| crystal | space group | method | theoretical bandgap [eV] |
|---|---|---|---|
| ScInO2ClBr | Pmm2 | HSE06+D3(BJ) | 3.97 |
| yttrium aluminum tungsten oxide (YAlWO6) | P312 | HSE | 4.54 |